First-principles data

r2SCAN predicts that KLaO2 (R-3m) has a calculated density of 4.69 g/cm³, an energy relative to the most stable decomposition products of -112 meV atom⁻¹ and an energy of cohesion of 5.48 eV/atom. As measured, it has a density of 4.68 g/cm³ (α-NaFeO2 type, powder, directly measured, not X-ray density).

r2SCAN predicts that RbKTeO4 (Ama2) has a calculated density of 3.60 g/cm³, an energy relative to the most stable decomposition products of 32 meV atom⁻¹ and an energy of cohesion of 3.68 eV/atom.

r2SCAN predicts that CuSi (Immm) has a calculated density of 5.52 g/cm³, an energy relative to the most stable decomposition products of 128 meV atom⁻¹, an energy of cohesion of 4.20 eV/atom and a DOS at EF of 0.24 per eV per atom.

LDA predicts that ordered Hf0.5Zr0.5N (R-3m) has a calculated density of 10.87 g/cm³, an energy relative to the most stable decomposition products of 25 meV atom⁻¹ and a DOS at EF of 0.31 per eV per atom.

r2SCANh gives YGa28Al3O48 (P1) a calculated density of 5.74 g/cm³ and an energy relative to the most stable decomposition products of 21 meV atom⁻¹.

r2SCAN+rVV10 predicts that MnGaF5 (C2/c) has a calculated density of 4.16 g/cm³, an energy relative to the most stable decomposition products of 18 meV atom⁻¹ and an energy of cohesion of 4.47 eV/atom. In the lab, MnGaF5 (β, orthorhombic) shows a density of 4.12 g/cm³ (297 K).

r2SCAN gives Rb3Ca2F7 (I4/mmm) a calculated density of 3.46 g/cm³, an energy relative to the most stable decomposition products of 4 meV atom⁻¹ and an energy of cohesion of 4.62 eV/atom.

r2SCAN predicts that KMgBO3 (P2_13) has a calculated density of 2.57 g/cm³, an energy relative to the most stable decomposition products of 1 meV atom⁻¹ and an energy of cohesion of 5.51 eV/atom. Experimentally, it has a density of 2.543 g/cm³ (powder, X-ray density, X-ray diffraction).

r2SCAN predicts that monoclinic WO2 has a calculated density of 10.77 g/cm³, an energy of cohesion of 6.64 eV/atom and a DOS at EF of 0.129 per eV per atom. Experimentally, it has a density of 10.82 g/cm³ (monoclinic, X-ray density) and a cohesive energy of 6.71 eV per atom (heats of formation).

r2SCAN+rVV10 predicts that RbWOBr4 (C2/m) has a calculated density of 5.26 g/cm³, an energy relative to the most stable decomposition products of 12 meV atom⁻¹ and an energy of cohesion of 3.93 eV/atom.

r2SCAN gives MgRu2O6 (P-31m) a calculated density of 5.44 g/cm³, an energy relative to the most stable decomposition products of 50 meV atom⁻¹ and an energy of cohesion of 4.96 eV/atom.

r2SCAN predicts that SrLa2Te4 (I-42d) has a calculated density of 6.17 g/cm³, an energy relative to the most stable decomposition products of 11 meV atom⁻¹ and an energy of cohesion of 4.59 eV/atom.